Calculated properties

r²SCAN predicts that Be2Cd5O7 (Cc) has a ρ_calc of 6.48 g/cc, a decomposition energy ΔEd (compound minus competing phases) of 109 meV atom⁻¹ and a cohesive energy per atom of 3.98 eV/atom.

r2SCAN+U predicts that Rb2V3O8 (P4bm) has a heat of formation of -2.5 eV/atom.